- tetragonal ordered Mg0.5Zn0.5Se [P-4m2], W at the Zn position (W_Zn), atomically ordered alloy: r2SCAN+rVV10 with HSE06 band edges (remark: spin-orbit coupling matters here, and is left out; less sure for a partly filled d or f shell; the host's gap may be too narrow) (2+/+) level relative to the valence band maximum 1.42 eV, (2+/+) level's depth below the conduction band minimum 1.52 eV, (+/0) level relative to the valence band maximum 2.14 eV, (+/0) level's depth below the conduction band minimum 0.81 eV, (0/-) level relative to the valence band maximum 2.70 eV, (0/-) level's depth below the conduction band minimum 0.24 eV
- 4H-SiC [P6_3mc], N–P defect pair (N_i–P_Si), lowest-energy structure taken separately for each charge: DFT-r2SCAN (remark: its two charges lie on unlike sites or axes; not checked against measurements) (+/0) level relative to the valence band maximum 1.18 eV, dε(+1/0)/dP, referenced to the VBM -4 meV/GPa, pressure derivative of the (+1/0) level depth below the conduction-band minimum 6 meV/GPa
- hexagonal InN, Ir at the In position (Ir_In): r2SCAN with HSE06 band edges (remark: an unsure finite-size correction; spin-orbit coupling matters here, and is left out; less sure for a partly filled d or f shell; a charge may not be stable; this method missed its lab check) (3+/2+) level relative to the valence band maximum 0.08 eV, (3+/2+) level's depth below the conduction band minimum 0.60 eV
- monoclinic Al3YN4 [Cm], Pt at the Al position (Pt_Al), alloy with ordered site occupancy, 2a crystallographic site with 4 adjacent nitrogen atoms, 1.95 Å away on average: DFT-HSE06 (remark: spin-orbit coupling matters here, and is left out; less sure for a partly filled d or f shell; a charge may not be stable; the host's gap may be too narrow) (2+/+) level relative to the valence band maximum 1.01 eV, (2+/+) level's depth below the conduction band minimum 2.72 eV, (+/0) level relative to the valence band maximum 1.06 eV, (+/0) level's depth below the conduction band minimum 2.67 eV, (-/2-) level relative to the valence band maximum 2.58 eV, (-/2-) level's depth below the conduction band minimum 1.15 eV
- rutile SnO2 [P4_2/mnm], C at the O position (C_O), net spin moment: 1 μB for charge +3, 0 μB for charge +2: DD-r2SCAN (remark: it has rearranged away from the named sites; the same atoms are lower as another defect) (3+/2+) level relative to the valence band maximum 2.54 eV, (3+/2+) level's depth below the conduction band minimum 1.45 eV
- zinc-blende GaP, Pt at the Ga position (Pt_Ga), net spin moment: 1 μB for charge -2, 0 μB for charge -3: HISS (remark: this method missed its lab check) (2-/3-) level relative to the valence band maximum 2.40 eV, (2-/3-) level's depth below the conduction band minimum 0.14 eV
- interstitial O in amorphous In-Zn-O with an In/Zn atomic ratio of 2/1, site where it relaxes to a peroxide ion in the 0 charge state, with one O coordinated to In at 2.11 and 2.23 Å and the other to Zn at 1.97 Å and In at 2.20 Å: DFT-r2SCAN (remark: a learned potential made the glass; not checked against measurements, and a related check on crystals missed; one site in one model; includes a lasting rearrangement of the glass) (0/2-) level relative to the valence band maximum 0.30 eV
- tetragonal GeO2, Pt at the Ge position (Pt_Ge): r2SCAN with HSE06 band edges (remark: spin-orbit coupling matters here, and is left out; less sure for a partly filled d or f shell; the host's gap may be too narrow) (+/0) level relative to the valence band maximum 0.98 eV, (+/0) level's depth below the conduction band minimum 2.78 eV
- orthorhombic ZrPbO3, Re at the Pb position (Re_Pb), Wyckoff letter h, multiplicity 4, 8-fold coordinated by O, mean bond length 2.73 Å: G₀W₀@r2SCAN + r2SCAN relaxation energies (remark: spin-orbit coupling matters here, and is left out; less sure for a partly filled d or f shell; an unsure finite-size correction; the host's gap is unsure; not converged with the cell's size; not checked against measurements) (5+/4+) level relative to the valence band maximum 1.30 eV
- alpha-Ga2O3, Rh at the Ga position (Rh_Ga): DFT-HSE06 (remark: less sure for a partly filled d or f shell; a charge may not be stable; the carriers may be the host's own; the host's gap may be too narrow) (3+/2+) level relative to the valence band maximum 0.24 eV, (3+/2+) level's depth below the conduction band minimum 4.40 eV
- cubic Dy2O3, Bi at the Dy position (Bi_Dy), Wyckoff 8a site, 6-fold coordinated by O, mean neighbour distance 2.28 Å: G₀W₀@r2SCAN + r2SCAN relaxation energies (remark: spin-orbit coupling matters here, and is left out; the host's gap may be too narrow; not converged with the cell's size; not checked against measurements; 4f levels left out) (2+/0) level relative to the valence band maximum 1.77 eV, (0/2-) level relative to the valence band maximum 4.88 eV
- boron interstitial embedded in the layer of an unsupported 1T-SnS2 monolayer: rev-vdW-DF2 (remark: such values missed their lab check) (2+/+) level relative to the valence band maximum -0.42 eV, (2+/+) level's depth below the conduction band minimum 1.90 eV, vacuum-aligned ε(+2/+1) -7.36 eV